adsorbed platinum atom on freestanding single-layer arsenene (β phase) by r2SCAN+rVV10 (remark: depends on the cell's size; such values missed their lab check) => ε(1-/2-) − E$_{v}$ 2.43 eV, E$_{c}$ − ε(1-/2-) -0.51 eV, ε(-1/-2) − E$_{vac}$ -3.24 eV
N dopant at the O site of amorphous In-Zn-O with cation ratio In:Zn = 1:3, site: O, original first shell: 3 Zn at 1.95/2.00/2.03 Å + 1 In at 2.05 Å by HSE (remark: a learned potential made the glass; not checked against measurements, and a related check on crystals missed; one site in one model) => ε(1+/1-) − E$_{v}$ 1.24 eV
m-ZrO$_{2}$, O-site C (CO), 4e Wyckoff site with mixed coordination by zirconium (3) and oxygen (1), ⟨d⟩ = 2.21 Å over all neighbours by G0W0 from r2SCAN + r2SCAN relaxation energies (remark: the host's gap may be too narrow; not converged with the cell's size; not checked against measurements) => ε(1-/2-) − E$_{v}$ 3.37 eV
ZB InP, In-site Mn (MnIn) by HSE (remark: may be too deep; less sure for a partly filled d or f shell; this method missed its lab check) => ε(0/1-) − E$_{v}$ 0.23 eV, E$_{c}$ − ε(0/1-) 1.19 eV; vs experiment: InP (F-43m): defect level above the valence band 0.25 eV (for Mn, acceptor, DLTS), defect level above the valence band 220 meV (for Mn, acceptor, substitutional on In site, photo-ionization absorption)
AlIn$_{3}$As$_{4}$ [#215], Al-site W (WAl), ordered alloy by r2SCAN+rVV10 with HSE06 band edges (remark: spin-orbit coupling matters here, and is left out; less sure for a partly filled d or f shell; a charge may not be stable) => ε(2+/1+) − E$_{v}$ 0.02 eV, E$_{c}$ − ε(2+/1+) 1.02 eV
wurtzite AlN [P63mc], interstitial P by DD-RSH-CAM (remark: a lower state may be missing; this method missed its lab check) => ε(3+/1+) − E$_{v}$ 2.69 eV, E$_{c}$ − ε(3+/1+) 3.70 eV, ε(1+/0) − E$_{v}$ 3.10 eV, E$_{c}$ − ε(1+/0) 3.30 eV, ε(0/1-) − E$_{v}$ 4.01 eV, E$_{c}$ − ε(0/1-) 2.39 eV
single N-for-O substitution in an amorphous oxide with cation composition In:Ga:Zn = 2:1:2, oxygen position formerly bound to one gallium (1.90 Å) and two indium atoms (2.04, 2.11 Å) by HSE (remark: a learned potential made the glass; not checked against measurements, and a related check on crystals missed; one site in one model) => ε(1+/1-) − E$_{v}$ 1.29 eV
monoclinic HfO$_{2}$, O-site Se (SeO), 4e Wyckoff site with mixed coordination by hafnium (3) and oxygen (1), ⟨d⟩ = 2.19 Å over all neighbours by HSE (remark: an unsure finite-size correction; the host's gap may be too narrow) => ε(6+/4+) − E$_{v}$ 0.75 eV, E$_{c}$ − ε(6+/4+) 4.93 eV